Simulation summary

compound	space group	functional	remark	E_form [eV atom⁻¹]
cubic perovskite lead metastannate	-	DFT-r2SCAN	doubtful: it includes the strain energy of another functional's geometry	-1.58
hexagonal AgCo	P-6m2, hexagonal	MACE-MPA-0 (machine-learned potential)	-	0.45
orthorhombic HfLaNO2	I212121, orthorhombic	DFT-r2SCAN	-	-3.11
ZnCd2F2Br4	Pmmm	DFT-r2SCAN	-	-1.43
trigonal Zr2HfN3	P-3m1, trigonal	DFT-PBEsol	-	-1.93
monoclinic AlGa2In3P6	Cm, monoclinic	r2SCAN+D3(BJ)	doubtful: it includes the strain energy of another functional's geometry	-0.44
tetragonal Sc2CdO4	I-4, tetragonal	DFT-r2SCAN	-	-2.82
ZrSi3C2Ge2	P3m1	DFT-PBEsol	-	0.02
trigonal AgNaCl2	P3m1, trigonal	PET-OMAD-S (machine-learned potential)	-	-1.12
monoclinic SnAl2Cd3O8	Cm, monoclinic	AM05	doubtful: it includes the strain energy of another functional's geometry	-1.79
orthorhombic TaVSe4	Cmmm, orthorhombic	PET-OMat-S (machine-learned potential)	-	-0.59
tetragonal GaAuSe2	P4/nmm, tetragonal	DFT-PBEsol	doubtful: it includes the strain energy of another functional's geometry	-0.18
orthorhombic MnVB	Fmmm, orthorhombic	DFT-r2SCAN	doubtful: it includes the strain energy of another functional's geometry	-0.38
tetragonal ordered Ca0.5Sr0.5O2	I422, tetragonal	DFT-PBEsol	-	-1.87
Be2TaVB2	P-6m2	DFT (LDA)	doubtful: it includes the strain energy of another functional's geometry	-0.60
InGa5N2As4	Pm	DFT-PBE	-	-0.11